Calculated properties

LAK on r2SCAN geometries gives a hydroxyl's O at interstitial H (charge +1) in non-crystalline Ga-Zn oxide of metal composition Ga:Zn = 5:1 (remark: such values missed their lab check; a learned potential made the glass; some sites include a lasting rearrangement of the glass) a mean absolute nuclear quadrupole coupling constant C_Q of oxygen-17 across the 4 sites bonded to 1 gallium and 1 zinc neighbours of 6.37 MHz.
r2SCAN-D4//ωB97X-D3(BJ) predicts that the reactant adduct in the vapor-phase protolysis step Ta(OH)Br$_4$ + H$_2$O → Ta(OH)$_2$Br$_3$ + HBr (S = 0) (remark: not checked against measurements) has a ΔH(298 K) relative to separated reactants of -72.2 kJ/mol.
binary-encounter-Bethe (BEB) theory on G0W0 levels//ωB97X-D3(BJ) predicts that gaseous ClNO2 (name: nitryl chloride) (remark: not checked against measurements) has a total ionisation cross section σ$_{ion}$ for 15 eV electrons of 0.539 Å², a total ionisation cross section σ$_{ion}$ for 20 eV electrons of 1.89 Å², a total ionisation cross section σ$_{ion}$ for 30 eV electrons of 4.26 Å², a total ionisation cross section σ$_{ion}$ for 50 eV electrons of 6.60 Å², a total ionisation cross section σ$_{ion}$ for 70 eV electrons of 7.36 Å² and a total ionisation cross section σ$_{ion}$ for 100 eV electrons of 7.49 Å².
HSE06 ΔSCF on r2SCAN geometries gives an O atom (neighbours Zn at 1.86 Å (which has 2 O), Zn at 1.94 Å (4 O), In at 2.06 Å (5 O); 3.39 Å from the defect) at an O vacancy holding one H (charge -1; as H on metal; the missing O was bonded to 1 In and 3 Zn; nearest metals Zn at 1.7 Å, Zn at 1.9 Å, Zn at 2.0 Å, In at 2.4 Å and Zn at 3.6 Å) in amorphous InGaZnO_x (In/Ga/Zn molar ratio 1/1/4) (remark: not checked against measurements; a learned potential made the glass; it may ionize in a larger cell; metals trap two of the electrons, and in HSE06 such forms are almost never as stable as charge +1; includes a lasting rearrangement of the glass; without the cell's charged background, about 0.2 eV higher per unit of positive charge) a ΔBE(O 1s) relative to the O mean in the defect-free film of -0.89 eV.